Computed values

- W (Im-3m, no. 229), ordered Au-for-W substitution (1 per 16 W sites), W15Au (Pm-3m), neutral cell, [100] uniaxial tension with lateral and shear stresses relaxed: DFT (r2SCAN) energy relative to the unstrained structure at 15% tensile strain 227.7 meV atom⁻¹, energy relative to the unstrained structure at 16.3% tensile strain 254.9 meV atom⁻¹, energy relative to the unstrained structure at 17.5% tensile strain 278.2 meV atom⁻¹, energy relative to the unstrained structure at 18.1% tensile strain 290.2 meV atom⁻¹, energy relative to the unstrained structure at 18.8% tensile strain 301.9 meV atom⁻¹, energy relative to the unstrained structure at 20% tensile strain 322.6 meV atom⁻¹
- Cu (Fm-3m, no. 225), ordered Ca-for-Cu substitution (1 per 16 Cu sites), neutral Im-3m Cu15Ca cell, [110] uniaxial tensile loading, all other stresses relaxed to zero: DFT (r2SCAN) energy relative to the unstrained structure at 1% tensile strain 0.4 meV atom⁻¹, energy relative to the unstrained structure at 2.5% tensile strain 2.3 meV atom⁻¹, energy relative to the unstrained structure at 3.8% tensile strain 4.5 meV atom⁻¹, energy relative to the unstrained structure at 4.4% tensile strain 5.8 meV atom⁻¹, energy relative to the unstrained structure at 5% tensile strain 7.2 meV atom⁻¹, energy relative to the unstrained structure at 6.1% tensile strain 9.8 meV atom⁻¹
- LiF (Fm-3m), in tension along [100], other stresses relaxed: DFT (r2SCAN) energy relative to the unstrained structure at 1% tensile strain 0.2 meV atom⁻¹, energy relative to the unstrained structure at 2.5% tensile strain 1.5 meV atom⁻¹, energy relative to the unstrained structure at 5% tensile strain 5.8 meV atom⁻¹, energy relative to the unstrained structure at 7.5% tensile strain 12.0 meV atom⁻¹
- Mo (Im-3m), ordered alloy with W on 1 of 16 Mo sites, neutral Mo15W cell of symmetry Pm-3m, in tension along [100], other stresses relaxed: DFT (r2SCAN) energy relative to the unstrained structure at 1% tensile strain 2.1 meV atom⁻¹, energy relative to the unstrained structure at 2.5% tensile strain 12.4 meV atom⁻¹, energy relative to the unstrained structure at 5% tensile strain 46.7 meV atom⁻¹, energy relative to the unstrained structure at 7.5% tensile strain 98.0 meV atom⁻¹, energy relative to the unstrained structure at 10% tensile strain 161.7 meV atom⁻¹, energy relative to the unstrained structure at 12.5% tensile strain 232.5 meV atom⁻¹
- TiN (Fm-3m), ordered alloy with Mo on 1 of 8 Ti sites, neutral Ti7MoN8 cell of symmetry Fm-3m, in tension along [100], other stresses relaxed: DFT (r2SCAN) energy relative to the unstrained structure at 1% tensile strain 1.7 meV atom⁻¹, energy relative to the unstrained structure at 2.5% tensile strain 9.9 meV atom⁻¹, energy relative to the unstrained structure at 5% tensile strain 35.6 meV atom⁻¹, energy relative to the unstrained structure at 7.5% tensile strain 72.7 meV atom⁻¹, energy relative to the unstrained structure at 10% tensile strain 116.9 meV atom⁻¹, energy relative to the unstrained structure at 12.5% tensile strain 164.8 meV atom⁻¹
- Al3Sc (Pm-3m, no. 221), L12, [100] uniaxial compression, all other stresses zero: DFT (r2SCAN) energy increase ΔE over the unstrained state at 0.8% compressive strain 0.7 meV atom⁻¹, energy increase ΔE over the unstrained state at 2% compressive strain 4.2 meV atom⁻¹, energy increase ΔE over the unstrained state at 4% compressive strain 16.9 meV atom⁻¹, energy increase ΔE over the unstrained state at 6% compressive strain 38.1 meV atom⁻¹, energy increase ΔE over the unstrained state at 8% compressive strain 67.4 meV atom⁻¹, energy increase ΔE over the unstrained state at 10% compressive strain 104.5 meV atom⁻¹